Calculated properties

According to DFT-r2SCAN, Mg3V2O8 (space group Cmce) has a max. principal κL (600 K, BTE, r2SCAN) of 5.23 W/mK.
At the DFT-r2SCAN level, GaO₆Y₃ (space group Cmc2₁) shows a max. principal κL (600 K, BTE, r2SCAN) of 3.71 W/mK.
At the r²SCAN+rVV10 level, zinc-blende BeSe (temperature: 600) shows a max. principal κL (600 K, BTE, r2SCAN) of 53.83 W/mK, an isotope-pure κph at T = 600 K, averaged over directions (BTE, r2SCAN) of 77.56 W/mK, a relative weight of four-phonon processes in the scattering of heat-conducting phonons at 600 K (r2SCAN Boltzmann transport) of 23.7 %, a phonon MFP at 50% of cumulative κL at 600 K from the Boltzmann transport equation with r2SCAN of 68.9 nm, a lattice thermal conductivity along the a axis at 600 K from the Boltzmann transport equation with r2SCAN of 53.83 W/mK and a κph(600 K) parallel to b from the Peierls–Boltzmann equation at the r²SCAN level of 53.83 W/mK.
According to DFT-r2SCAN, O₄Y₂ (space group C2/m) has a max. principal κL (600 K, BTE, r2SCAN) of 8.55 W/mK.
According to DFT-r2SCAN, InS₆Sc₃ (space group C2) (temperature: 600) has a max. principal κL (600 K, BTE, r2SCAN) of 1.44 W/mK, an isotope-pure κph at T = 600 K, averaged over directions (BTE, r2SCAN) of 1.20 W/mK, a relative weight of four-phonon processes in the scattering of heat-conducting phonons at 600 K (r2SCAN Boltzmann transport) of 10.7 %, a phonon MFP at 50% of cumulative κL at 600 K from the Boltzmann transport equation with r2SCAN of 22.0 nm, a lattice thermal conductivity along the a axis at 600 K from the Boltzmann transport equation with r2SCAN of 1.18 W/mK and a κph(600 K) parallel to b from the Peierls–Boltzmann equation at the r²SCAN level of 0.99 W/mK.
At the DFT-r2SCAN level, Mg₃MoO₆ (space group R3) shows a max. principal κL (600 K, BTE, r2SCAN) of 3.57 W/mK.
At the DFT-r2SCAN level, LaO₄Y (space group Cm) shows a max. principal κL (600 K, BTE, r2SCAN) of 4.48 W/mK.
At the DFT-r2SCAN level, BaLa₂O₄ (space group Fd3̄m) shows a max. principal κL (600 K, BTE, r2SCAN) of 3.50 W/mK.